Calculated properties

With DFT-r2SCAN, we obtain for an O atom (neighbours Ga at 1.83 Å (which has 4 O), Ga at 1.89 Å (4 O), Ga at 1.99 Å (5 O); 2.67 Å from the defect) at interstitial H (charge -1; as H on metal; nearest metals In at 1.8 Å, Ga at 1.9 Å, Ga at 2.6 Å, In at 2.7 Å and Ga at 3.2 Å) in a-InGaO (In:Ga = 1:2) (remark: not checked against measurements; a learned potential made the glass; usually not the lowest form at this charge; without the cell's charged background, about 0.2 eV higher per unit of positive charge; with the core hole its sign may differ) an O 1s binding energy shift in the initial-state approximation, relative to the O mean in the pristine film of 0.27 eV and an O 1s BE shift (initial state only, same atom, defective minus pristine) of -0.48 eV.
Calculations on O at the Σ9 (221)[1-10] symmetric tilt grain boundary in fcc Ir (substitutional solute on the Ir site, 2.25 atoms nm⁻²) with r²SCAN + Landauer transport (remark: this method missed its lab check on pure metals' clean boundaries; may not be converged) yield an increase in resistance-area product over the clean boundary of 0.081 fΩ m², a resistance-area product of 0.715 fΩ m², a 1 − T̄ (T̄ = mean electron transmission probability) of 58.4 % and a Landauer conductance per unit area of 0.8164 ×10¹⁵ S/m².
With RPBE//r²SCAN+rVV10, we obtain for the reaction PH2C(CH3)3(g) → PHC(CH3)3* + H* (dissociative adsorption; PHC(CH3)3 goes to the Ge rest atom and H to the Ge adatom) at an adatom and the nearest rest atom (bare Ge and bare Ge) on clean Ge(111)-2×2 with adatoms (1.66 nm² cell) (remark: r2SCAN+rVV10 missed its lab check on barriers) a forward reaction barrier from the adsorbed state of 0.50 eV, a ΔE‡ measured from the infinitely separated reactants of 0.69 eV, an activation energy of the reverse reaction of 0.66 eV and an effective energy barrier (largest climb from any state to any later state on the path) of 0.69 eV.
With r²SCAN ΔSCF on r²SCAN+rVV10 geometries, we obtain for an N atom (bonded to 2 H and C, and to Hf of the surface; donating an H bond to O) of intact adsorbed aniline on hydroxylated monoclinic HfO2(-111), with 2.3 terminal OH, 2.3 bridging OH and 2.3 H2O per nm² (coverage 0.76 per nm²) (remark: not checked against measurements) a N 1s binding energy minus that of N bonded to 2 H and C in gas-phase aniline of -0.28 eV, an initial-state part of the N 1s shift (relative to N bonded to 2 H and C in gaseous aniline) of 1.10 eV and a final-state (screening) part of the N 1s shift (relative to N bonded to 2 H and C in gaseous aniline) of -1.38 eV.
Calculations on an O atom (bonded to C and Hf) of intact adsorbed Hf(OiPr)4 on uncovered (110) face of molybdenum (coverage 0.65 × 10¹⁴ cm⁻²) with r²SCAN on r²SCAN+rVV10 geometries (remark: a charge-transfer final state, so the main line may lie higher) yield a QTAIM charge of O in the presence of the core hole, including the hole's charge of -0.72 e and an extra electrons in the adsorbate's Bader volumes with the core hole relative to the ground state (overestimate of charge transfer) of 0.69.
Calculations on a Zn atom (bonded to 4 O; to 5 O without the defect; 2.32 Å from the defect) at an O vacancy (charge +2; the missing O was bonded to 2 Ga and 1 Zn; nearest metals Ga at 1.8 Å, Zn at 2.3 Å, Ga at 2.4 Å, Ga at 3.1 Å and Ga at 3.1 Å) in amorphous Ga-Zn oxide (Ga:Zn = 2:1) with DFT-r2SCAN (remark: such values missed their lab check; a learned potential made the glass) yield a ⁶⁷Zn C_Q of 18.9 MHz and a quadrupole asymmetry parameter η of 0.81.
Calculations on a free-standing (101) slab of polar orthorhombic (Pca21) Hf0.5Zr0.5O2 with 12 cation layers (spontaneous polarization along c, Hf and Zr on alternating atomic planes, 1 × 2 lateral cell, positive face gains and negative face loses 1 O²⁻ per 74 Å²) with PBEsol on r²SCAN+rVV10 geometries (remark: not checked against measurements) yield a vacuum-level shift on going from the negatively to the positively polarised face of 0.58 eV.
Calculations on an O atom (bonded to 2 In and 2 Ga; 3.50 Å from the defect) at interstitial H (charge -1; as a hydroxyl; nearest metals Ga at 2.5 Å, In at 2.7 Å, In at 2.8 Å, In at 3.0 Å and In at 3.1 Å) in a-InGaO (In:Ga = 2:1) with HSE06 on r²SCAN geometries (remark: such values missed their lab check; a learned potential made the glass; it may ionize in a larger cell; metals trap two of the electrons, and in HSE06 such forms are almost never as stable as charge +1; includes a lasting rearrangement of the glass) yield a ¹⁷O NMR quadrupolar coupling parameter C_Q of -2.16 MHz.
Calculations on a Ca-on-Al substitution in luzonite-type Ga3AlAs4 (ordered alloy) with DFT-HSE06 yield a nearest-neighbor Ca-As distance (charge state 0) of 2.75 Å, an off-centre displacement of the Ca atom at charge 0 of 0.40 Å, a nearest-neighbor Ca-As distance (charge state -1) of 2.72 Å and an off-centre displacement of the Ca atom at charge -1 of 0.04 Å.
Calculations on 2 Mg atoms clustered on an α-cristobalite SiO2(101) surface having 4.9 single surface hydroxyls (one OH per Si) per nm² (minimum-energy surface-parallel geometry) with r²SCAN+rVV10 yield a minimum Mg–Mg distance within the cluster of 3.34 Å, a minimum distance to surface O atoms of 2.21 Å, a Σq_Bader over the cluster atoms of 0.31 e, a cluster-projected net spin moment, Hirshfeld scheme of 0.0 Bohr magnetons and an adhesion energy relative to the free cluster frozen in its supported geometry (positive = bound) of 0.46 eV.
Calculations on an In atom (bonded to 6 O; to 5 O without the defect; 3.24 Å from the defect) at interstitial H (charge -1; as a hydroxyl; nearest metals Zn at 2.4 Å, In at 2.6 Å, In at 2.7 Å, Zn at 2.8 Å and In at 2.9 Å) in a-InZnO (In:Zn = 2:1) with LAK on r²SCAN geometries (remark: such values missed their lab check, which had only other elements; a learned potential made the glass; it may ionize in a larger cell; metals trap two of the electrons, and in HSE06 such forms are almost never as stable as charge +1; includes a lasting rearrangement of the glass) yield a C_Q(¹¹⁵In) of 281 MHz.
With r²SCAN+rVV10, we obtain for halite-structured Al0.67Sc0.33N with a cation-site Hf occupancy of 2.08% and an anion-site C occupancy of 2.08% (fully relaxed, single Al31Sc16HfCN47 SQS) an average Bader charge of Al of 2.52 e, an average Bader charge of Sc of 1.89 e, an average Bader charge of Hf of 2.31 e, an average Bader charge of N of -2.30 e and an average Bader charge of C of -2.73 e.
With RPBE//rev-vdW-DF2, we obtain for SiH2Br2* → SiH2Br* + Br* on the Si-terminated Mo5Si3(110) surface (remark: not checked against measurements) a ΔE_rxn (species adsorbed separately) of -0.99 eV.
With PBEsol on r²SCAN geometries, we obtain for the recoil ejection of F from the surface of Si(110), with one H on each top Si atom, then modified (H replaced by F: 4.8 per nm²) (kick along the outward normal to the F atom, which has 1 F-Si bond to the surface and lies 0.01 Å below the highest atom, 1.25 nm² cell at 0 K) (remark: the same calculation in r2SCAN missed its lab check on differences between elements' cohesive energies) an unrelaxed removal energy of neutral F (all atoms fixed) of 6.14 eV.
Calculations on the band of the N-C stretch of CH3 bonded to N (mixed with the N-C stretch of CH2 bonded to C and N; C-C stretch of CH3 bonded to C; the higher in wavenumber of 2 such; one mode per cell) at the reacting site before the step N-Hf(NH2)(NEtMe)2* + NH3 → N-Hf(NH2)2(NEtMe)* + HNEtMe (earlier: Hf(NEtMe)4 binds at N-H and loses NEtMe as HNEtMe, then NH3 replaces the grafted group's NEtMe with NH2, releasing HNEtMe) on β-Si3N4(0001) with 6.0 NH2/nm² and 6.0 NH/nm² (1.5 nm² supercell) with r²SCAN+rVV10 (remark: such values missed their lab check in r2SCAN+rVV10) yield a harmonic frequency ω of 1134 cm^-1.
With r²SCAN + Landauer transport, we obtain for Co at the Σ9 (221)[1-10] symmetric tilt grain boundary in fcc Rh (substitutional solute on the Rh site, 4.62 atoms nm⁻²) (remark: this method missed its lab check on pure metals' clean boundaries; the functionals differ widely on the added resistance; what a magnetic solute adds depends strongly on the functional; may not be converged) a specific resistance, ↑ spin channel only of 0.929 fΩ m² and a specific resistance of the spin-down channel of 0.959 fΩ m².
Calculations on the cleavage of the Si–N bond of the silicon nitride cluster model SiF3-NHSiH3 by HF in aqueous solution (1 further explicit water, etchant at 1 mol/L, associative path) with ωB97M-V/SMD//B3LYP-D4 (remark: this method missed its lab check) yield an electronic energy change from the isolated reactants to intermediate 3 (adduct) of -111.9 kJ mol⁻¹ and a relative electronic energy of the product complex (separated reactants set to zero) of -124.1 kJ mol⁻¹.
Calculations on the reaction Ni(acac)2* + H* → Ni(acac)* + Hacac* on Al-terminated Ni2Al3(10-11) (Hacac: acetylacetone (enol), acac: acetylacetonate) with optB88-vdW//rev-vdW-DF2 (remark: this method puts whole depositions too far uphill) yield a ΔE_rxn (species adsorbed separately) of -0.54 eV.
With rev-vdW-DF2, we obtain for Si2Cl6* → SiCl2SiCl3* + Cl* over Si-terminated CoSi2(111) in the presence of 1.8 PF3 per nm² (1.12 nm² surface supercell) a breaking Si-Cl bond distance at the TS of 2.32 Å, a TS imaginary mode frequency with a frozen slab (absolute value) of 137 cm^-1, a net Bader charge of the adsorbate at the transition state of -0.23 e and a ZPVE correction to the forward barrier height of -0.03 eV.
Calculations on monoclinic (P21/c) ZrO2 with Na on 6.25% of the cation sites and compensating vacancies on 4.69% of the O sites (stress-free, one quasi-random Zr30Na2O61 cell) with r²SCAN+rVV10 yield an average Bader charge of Na of 0.87 e, an average Bader charge of Zr of 2.67 e and an average Bader charge of O of -1.34 e.
With r²SCAN with half a core hole, we obtain for an O atom (neighbours Ga at 1.88 Å (which has 4 O), Ga at 1.98 Å (4 O), In at 2.04 Å (5 O)) in a-InGaZnO4 at a low density of 5.53 g/cm³ (quenched, defect-free, sample ID 6, 1 eV broadening applied, energy calibrant: measured ZnO peak) (remark: such values missed their lab check; a learned potential made the glass) a leading-edge position of the O K-edge XAS at σ_abs = 0.25 Mb of 531.80 eV, an intensity-weighted mean energy of the O K-edge absorption (528–548 eV) of 539.01 eV, an energy of the 1st of 3 peaks in the oxygen K-edge X-ray absorption spectrum of 534.6 eV, an O K-edge photoabsorption peak location (no. 2 of 3) of 539.5 eV and an O K-edge photoabsorption peak location (no. 3 of 3) of 545.2 eV.
Calculations on the reaction Si3H8* → SiH3SiHSiH3* + H* on Si-terminated PtSi(011) (axes b < a < c) precovered with 3.8 CH3 per nm² (1.58 nm² cell) with rev-vdW-DF2 (remark: not checked against measurements) yield a ΔE_rxn (species adsorbed separately) of -1.33 eV.
With HSE06 ΔSCF on r²SCAN+rVV10 geometries, we obtain for an I atom (bonded to Ti of the surface) of reacted SiH2I2 (split into H2ISi (on O) and I (on Ti)) on hydroxylated anatase TiO2(001) surface (4.7 terminal OH/nm²) (coverage 0.78 × 10¹⁴ cm⁻²) (remark: its lab check passed, but had no case like this; the real surface's full reconstruction is left out; other products may be lower) an E_B(I 3d5/2) (adsorbate-free surface E_vac = 0, calibrated to one experimental line) of 624.21 eV.
With r²SCAN ΔSCF on r²SCAN+rVV10 geometries, we obtain for an I atom (bonded to C, and to Zr of the surface) of intact adsorbed EtI on hydroxylated monoclinic ZrO2(-111), with 4.5 bridging OH per nm² (coverage 0.75 per nm²) (remark: its lab check passed, but had no case like this) an E_B(I 3d5/2) (adsorbate-free surface E_vac = 0, calibrated to one experimental line) of 625.69 eV.
Calculations on Si2Cl6 on δ-Ni2Si(100) in the b < a < c setting, Ni-terminated, precovered with CO (3.8 nm⁻²) (1.05 nm² surface supercell) with rev-vdW-DF2 yield an adsorbate net charge from Bader charge analysis of -0.01 e, a Δφ on adsorption of -0.23 eV and a largest harmonic frequency of the adsorbed species of 587 cm^-1.
Calculations on the band of the Al-O stretch of OH bonded to Al (one mode per cell) at the reacting site after the step O-H* + HfCl4 → O-HfCl3* + HCl on a-Al2O3 (7.2 OH/nm²) (1.1 nm² supercell) with r²SCAN+rVV10 (remark: one small patch, and a learned potential made the glass; other bonds also changed, which the equation doesn't show; the product may have lower forms) yield a mean bond length ⟨r⟩ of the stretching bonds of 1.693 Å and a Cartesian force constant of the bonded pair projected onto the bond axis of 24.3 eV/Å².
Calculations on the cleavage of the Sc–O bond by H3PO4 in water for the Sc(OH)2(H2O)-OSc(OH)2(H2O) cluster model of Sc2O3 (extra explicit waters: 3, etchant: 1 M, path: new group binds to the metal first) with r²SCAN-D4/SMD//B3LYP-D4 (remark: this method missed its lab check; a structure keeps a stray imaginary mode; includes the metal's uptake of water; the metal may hold too few waters; forms with a further bridge, which can be much lower, were left out) yield a G(reactant complex) − G(separated reactants) at 25 °C of -120.2 kJ mol⁻¹.
Calculations on neodymium-doped tetragonal ZrO2 (space group P42/nmc) with Nd on 6.25% of its cation sites and compensating vacancies on 1.56% of its O sites (film constrained in plane to the (111) net of the polar phase, biaxially strained by -2%, own lowest-energy orientation, alloy modeled by one Zr30Nd2O63 SQS) with DFT (LDA) (remark: the same calculation in r2SCAN+rVV10 missed its lab check) yield an energy relative to the polar o-phase (Pca2_1) film of -34.3 meV per formula unit.
With DFT-r2SCAN, we obtain for S substituting for Ti at the coincidence interface of C54 TiSi2(001) with N-terminated wurtzite AlN(000-1) (substitution for Ti, distance to interface plane 1.8 Å, 1 solute/0.79 nm², 4:9 surface cells, twisted by 0.1°, AlN strained by 2.5% and 1.9% in plane, shortest axis a and longest c) (remark: not checked against measurements; an idealized interface, with no sites tried inside the AlN; the solute relaxes over 1 Å off that site) an impurity segregation energy with respect to a substitutional lattice site in bulk TiSi2 (negative if bound) of -2.04 eV.
With CCSD(T)//ωB97X-D3(BJ), we obtain for the gas-phase proton-transfer reaction MoF6 + HBr → MoBrF5 + HF (remark: the same calculation in ωB97M-V missed its lab check on transition metals' reaction enthalpies) a ΔH of reaction at 298 K of 23.4 kJ mol⁻¹.
Calculations on a Ga atom (bonded to 6 O at 1.97 to 2.08 Å) in a-InGaO (In:Ga = 3:1) (undefected host, quenched structure no. 7) with HSE06 on r²SCAN geometries (remark: such values missed their lab check; a learned potential made the glass) yield a quadrupole interaction constant C_Q of the ⁷¹Ga nucleus of -14.9 MHz.
Calculations on the band of the torsion of CH3 bonded to N (one mode per cell) at the reacting site after the step SiMe3(NMe2) → SiMe3* + NMe2* on bare GaAs(110) (1.4 nm² cell) with r²SCAN+rVV10 (remark: not checked against measurements; the product may have lower forms) yield an IR intensity per cell with the field normal to the surface of 0.1 km/mol.